Simulation summary

Formula, Space group, System, Functional, Remark, ²⁹Si isotropic hyperfine coupling constant [MHz], ²⁹Si anisotropic HFCC A_aniso (A∥ = A_iso + 2A_aniso) [MHz]
diamond cubic Si, Fd-3m, "Ga on Si's site next to interstitial C, charge 0, spin 1/2, about C2v symmetry, nucleus: Si with 4 Si at 2.36 to 2.37 Å, 4.95 Å from the atom with the most spin, mean of 4 alike", DD-PBE0 on HSE06 geometries, the isotropic part lacks core polarization, -5.95, -0.25